{"formula": "Zr₃B₂C₂", "sg": "R3̄m", "xc": "PBEsol", "density [g/cm³]": 6.52, "energy above competing phases [meV/atom]": 28, "states at Fermi level [per eV per atom]": 0.12}
{"formula": "gamma-Ni₂SiO₄", "expt.": "density 5.348 g/cm³ (γ (spinel), 296 K, X-ray diffraction)", "xc": "r2SCAN+U", "density [g/cm³]": 5.32, "energy above competing phases [meV/atom]": -7}
{"formula": "Ir₃CsTe₈", "sg": "Cm", "case": "without spin polarization", "xc": "r²SCAN", "density [g/cm³]": 7.50, "cohesive energy [eV/atom]": 3.73, "states at Fermi level [per eV per atom]": 0.403}
{"formula": "Sr3PbHf4Ge4O20", "sg": "P2", "xc": "r²SCAN", "density [g/cm³]": 6.63, "energy above competing phases [meV/atom]": 2, "cohesive energy [eV/atom]": 6.19}
{"formula": "IrSnTe", "sg": "P2₁3", "xc": "r2SCAN+rVV10", "density [g/cm³]": 10.85, "energy above competing phases [meV/atom]": 158, "cohesive energy [eV/atom]": 4.78, "states at Fermi level [per eV per atom]": 0.78}
{"formula": "LiNb2S4", "sg": "P-3m1", "xc": "r²SCAN", "density [g/cm³]": 4.29, "cohesive energy [eV/atom]": 5.12, "states at Fermi level [per eV per atom]": 0.396}
{"formula": "GaY₂SiI₂", "sg": "P3m1", "xc": "r²SCAN", "density [g/cm³]": 5.07, "energy above competing phases [meV/atom]": 9, "cohesive energy [eV/atom]": 4.22, "states at Fermi level [per eV per atom]": 0.20}
{"formula": "Cs2PaUO6", "sg": "Fm-3m", "xc": "r²SCAN", "density [g/cm³]": 8.06, "energy above competing phases [meV/atom]": 0, "cohesive energy [eV/atom]": 6.23}
{"formula": "Hf₆Sc₈ZnN₁₅", "sg": "R3̄m", "xc": "r²SCAN", "density [g/cm³]": 8.06, "energy above competing phases [meV/atom]": 41, "cohesive energy [eV/atom]": 6.78, "states at Fermi level [per eV per atom]": 0.21}
{"formula": "Ag4Pd4Au2Po4Te7", "sg": "R-3m", "xc": "r2SCAN+rVV10", "density [g/cm³]": 9.69, "energy above competing phases [meV/atom]": 79, "cohesive energy [eV/atom]": 3.25, "states at Fermi level [per eV per atom]": 0.56}
{"formula": "Sr2LaSi5", "sg": "Cmcm", "xc": "r2SCAN+rVV10", "density [g/cm³]": 4.06, "energy above competing phases [meV/atom]": 75, "cohesive energy [eV/atom]": 4.54, "states at Fermi level [per eV per atom]": 0.54}
{"formula": "MnNiMgF₆", "sg": "Pna2₁", "xc": "r2SCAN+U", "density [g/cm³]": 4.04, "energy above competing phases [meV/atom]": 8}
{"formula": "WMoSe2S2", "sg": "Pmc21", "xc": "r2SCAN+rVV10", "density [g/cm³]": 7.19, "energy above competing phases [meV/atom]": 21, "cohesive energy [eV/atom]": 5.12}
{"formula": "LaSeS", "sg": "P2₁/c", "xc": "r²SCAN", "density [g/cm³]": 5.62, "energy above competing phases [meV/atom]": -15, "cohesive energy [eV/atom]": 5.24}
{"formula": "TaOBr₃", "sg": "C2/m", "xc": "r²SCAN", "density [g/cm³]": 5.23, "energy above competing phases [meV/atom]": -13, "cohesive energy [eV/atom]": 4.62}
{"formula": "TiOF", "sg": "P4/mmm", "expt.": "TiOF (rutile, P42/mnm): density 4.22 g/cm³ (X-ray density, X-ray cell)", "xc": "r²SCAN", "density [g/cm³]": 4.29, "energy above competing phases [meV/atom]": 0, "cohesive energy [eV/atom]": 6.18, "states at Fermi level [per eV per atom]": 0.38}